Calculated properties

At the HISS level, CaAu3Si [I4mm] (remark: doubtful: it relaxed to a cell whose proportions differ from the given one's by over 8%) shows a V/N of 20.5 Å3/atom.
According to SevenNet-0 (machine-learned potential), KNbS3 [Amm2] (remark: doubtful: it relaxed to a cell whose proportions differ from the given one's by over 8%) has a V/N of 25.4 Å3/atom.